| crystal | space group | system | theory | remark | result |
|---|---|---|---|---|---|
| Si$_{2}$GeO$_{6}$ | C2, No. 5 | N$_{\mathrm{O}}$ (site 1 of 3), x_N = 16.7% | r2SCAN | - | net spin magnetic moment per cell 1 μB; largest on-site spin moment 0.581 μB |
| Au$_{3}$Co | Pm$\bar{3}$m, No. 221 | neutral B$_{\mathrm{i}}$, simulation box of 32 atoms | PBEsol | - | net spin magnetic moment per cell 0.000 μB; largest on-site spin moment 1.770 μB |
| AlSc$_{2}$Y$_{2}$N$_{5}$ | Cm, No. 8 | Pb$_{\mathrm{Sc}}$ (site 1 of 2), x_Pb = 16.7% | vdW-DF-cx | - | net spin magnetic moment per cell 1 μB; largest on-site spin moment 0.179 μB |
| LaOBiTe2 | Cmme | As substituting for Te (5-fold site), 1 in 12 | PBE+D4 | doubtful: the moment doesn't fit the electron count, so bands are partly filled on this k-mesh | net spin magnetic moment per cell 0.767 μB; largest on-site spin moment 0.192 μB |
| CaNa$_{2}$OF$_{2}$ | P4/mmm, No. 123 | Ag$_{\mathrm{Ca}}$, +1% biaxial strain in the (001) plane (indexed on the ordered cell), 1 in 4 | PBEsol | doubtful | net spin magnetic moment per cell 0.999 μB |
| D019 GaTi$_{3}$ | P6$_{3}$/mmc, No. 194 | Mn$_{\mathrm{Ti}}$, 1 of 18 replaced | PBEsol | doubtful: the moment doesn't fit the electron count, so bands are partly filled on this k-mesh | net spin magnetic moment per cell 1.325 μB; largest on-site spin moment 1.553 μB |
| InGa5As5Sb | P3m1 | neutral Sb-on-Ga antisite (site 5 of 5), 36-atom cell | revTPSS | doubtful | net spin magnetic moment per cell 0.255 μB; largest on-site spin moment 0.029 μB |
| beta-Si3N4 | P63/m | neutral N interstitial, 28-atom cell | LDA | - | net spin magnetic moment per cell 1 μB; largest on-site spin moment 0.458 μB |
| GaAlAsSb | R3m | neutral Al vacancy, under +0.8% of biaxial strain in the (0001) plane (on the ordered crystal's own axes), 28-atom cell | PBE+D4 | doubtful: the moment doesn't fit the electron count, so bands are partly filled on this k-mesh | net spin magnetic moment per cell 0.742 μB; largest on-site spin moment 0.076 μB |
| Ge$_{3}$N$_{4}$ | P31c, No. 159 | C$_{\mathrm{N}}$ (site 3 of 4), 1 of 16 replaced | r2SCAN | - | net spin magnetic moment per cell 1 μB; largest on-site spin moment 0.469 μB |
| ordered Ge$_{0.5}$Si$_{2.5}$N$_{4}$ | I$\bar{4}$, No. 82 | neutral v$_{\mathrm{Si}}$ (site 2 of 2), simulation box of 28 atoms | LDA | - | net spin magnetic moment per cell 4 μB; largest on-site spin moment 0.253 μB |
| In$_{2}$Zn$_{2}$CdO$_{6}$ | R3m, No. 160 | neutral Zn$_{\mathrm{In}}$ (5-fold site), simulation box of 44 atoms | LDA | doubtful: a missing or small moment may come from starting with too little spin, or none | net spin magnetic moment per cell 0.000 μB; largest on-site spin moment 0.000 μB |
| ordered MgGe$_{0.5}$Si$_{0.5}$N$_{2}$ | I$\bar{4}$, No. 82 | neutral v$_{\mathrm{Si}}$, simulation box of 40 atoms | LDA | - | net spin magnetic moment per cell 4 μB; largest on-site spin moment 0.284 μB |
| BP | - | S substituting for P in a sheet, 1 in 16 | PBEsol | doubtful: the moment doesn't fit the electron count, so bands are partly filled on this k-mesh | net spin magnetic moment per cell 0.501 μB; largest on-site spin moment 0.028 μB |
| CaH$_{12}$O$_{6}$I$_{2}$ | P321, No. 150 | S$_{\mathrm{I}}$, 1 of 4 replaced | vdW-DF-C09 | - | net spin magnetic moment per cell 1 μB; largest on-site spin moment 0.651 μB |
| LiCl | R-3m | neutral Li vacancy, under +1% of biaxial strain in the (111) plane, 32-atom cell | RPBE | doubtful | net spin magnetic moment per cell 0.000 μB; largest on-site spin moment 0.000 μB |
| MnSiN$_{2}$ | Pna2$_{1}$, No. 33 | Ga$_{\mathrm{Si}}$, 1 of 8 replaced | r2SCAN | doubtful | net spin magnetic moment per cell 0.101 μB; largest on-site spin moment 3.768 μB |
| 2H-GaCuO$_{2}$ | - | F$_{\mathrm{O}}$, x_F = 25% | PBE0 | doubtful | net spin magnetic moment per cell 0.056 μB; largest on-site spin moment 0.022 μB |
| ordered Zr$_{0.5}$Ti$_{0.5}$S$_{2}$ | P$\bar{3}$m1, No. 164 | neutral v$_{\mathrm{Ti}}$, simulation box of 24 atoms | optB86b-vdW | doubtful: the moment doesn't fit the electron count, so bands are partly filled on this k-mesh | net spin magnetic moment per cell 0.994 μB; largest on-site spin moment 0.108 μB |
| CdPSe3 | R-3 | S substituting for P, 12.5% S | LDA | doubtful: the moment doesn't fit the electron count, so bands are partly filled on this k-mesh | net spin magnetic moment per cell 0.751 μB; largest on-site spin moment 0.187 μB |
| Zn6S2Se3Te | P3m1 | As substituting for Se (site 1 of 3), 1 in 9 | r2SCAN | doubtful | net spin magnetic moment per cell 0.249 μB; largest on-site spin moment 0.068 μB |
| WSe$_{2}$ | P6$_{3}$/mmc, No. 194 | neutral Se$_{\mathrm{W}}$, 24-atom simulation cell, -1.2% equibiaxial strain parallel to (0001) | PBE+D3(BJ) | doubtful: the moment doesn't fit the electron count, so bands are partly filled on this k-mesh | net spin magnetic moment per cell 0.559 μB; largest on-site spin moment 0.116 μB |
| face-centered cubic Sr | - | La$_{\mathrm{Sr}}$, x_La = 12.5% | PBEsol | doubtful | net spin magnetic moment per cell 1.083 μB |
| Nb$_{2}$Li$_{16}$N$_{8}$O | R$\bar{3}$, No. 148 | neutral v$_{\mathrm{Li}}$ (next to 5 Li, 3 N and 1 O), simulation box of 27 atoms | PBEsol | - | net spin magnetic moment per cell 1 μB; largest on-site spin moment 0.159 μB |